Calculated properties

compound; symmetry; system; theory; remark; substitution energy [eV]
MgCdZn6S8; P-42m; Zn-site In (site 1 of 3), site fraction 1/12; HSE; doubtful: it includes the strain energy of another functional's geometry; 2.03
Sc2GeSb2Te7; P-3m1; Te-site P (next to 3 Sc), site fraction 1/21; r2SCAN+rVV10+SOC; doubtful; 1.21
chalcopyrite AgInS2; -; Ag-site Si, site fraction 1/10; GGA-PBEsol; -; 1.92
CaSiN2; Pna2_1; N-site C (site 1 of 2), site fraction 1/16; vdW-DF-cx; doubtful: it includes the strain energy of another functional's geometry; 4.30
ScRhGa5; P4/mmm; Pd substituting for Rh, 1 in 4; HSE; -; 0.63
ScHfP2; I4_1/amd; Hf-site Zr, site fraction 1/8; MS-PBEl; doubtful: it includes the strain energy of another functional's geometry; -0.29
W4STe7; Cm; Te-site Bi (site 2 of 7), site fraction 1/14; r2SCAN+rVV10; -; 1.53
CrPtPd6; P4/mmm; Pt-site Ag, site fraction 1/4; SevenNet-0 (machine-learned potential); -; -0.12
Ti3Ag; P4/nmm; Li substituting for Ag, 1 in 8; r²SCAN; -; 0.05
Ta3WCo8; P3m1; Ta-site Nb (next to 12 Co, 1 Ta and 3 W), site fraction 1/9; HSE; -; 0.27
TaSe2; Cm; Se-site I (site 1 of 2), site fraction 1/24; PET-OMat-S (machine-learned potential); doubtful: it includes the strain energy of another functional's geometry; 0.45
Ti3AlC; R-3m; Ti-site Cd, site fraction 1/21; HSE; -; 2.91
TaMoN; P4/nmm; Ta-site Re, site fraction 1/8; r²SCAN; -; 3.43
BC8 Si; -; substitutional Pb, site fraction 1/64; r²SCAN; -; 1.24
Ba6IrPt2; R-3; Ir-site Cu, site fraction 1/4; r²SCAN; -; 0.49
HgGa4Sb4Se; R3m; Zn substituting for Ga (site 4 of 4), 1 in 16; r2SCAN+rVV10; doubtful: it includes the strain energy of another functional's geometry; 0.45
rhombohedral BiFeO3; R3c; Fe-site Ga, site fraction 1/8; GGA-PBEsol; -; -1.26
Ir2AuZn3; P4/mmm; Zn-site Al (next to 4 Au, 4 Ir and 6 Zn), site fraction 1/12; r²SCAN; -; -1.29
BeCdGe2P4; I-4; Hg substituting for Cd, 1 in 5; HSE; -; 0.47
Ta3Sn; Pm-3n; Sn-site Be, site fraction 1/8; PET-OMAD-S (machine-learned potential); -; 1.01
A15 Nb3Pt; Pm-3n; Pt-site Cu, site fraction 1/8; r²SCAN; -; 1.88
ZrCo2BSi; I4mm; Co-site Pd, site fraction 1/10; HSE; -; -0.03
La2Y2Zr3O12; R-3; La-site Lu, site fraction 1/4; SCAN+rVV10; doubtful: it includes the strain energy of another functional's geometry; 0.29
A15 V3Sn; -; vanadium-site Ir, site fraction 1/24; PET-MAD-S 1.6 (machine-learned potential); -; -0.56